[PBEsol] monoclinic Ba4BiSb3Zn2 in Cm: energy relative to the composition-weighted average of Ba2ZnBi2 and Ba2ZnSb2 in their Cmc21 forms = 0.031 meV per atom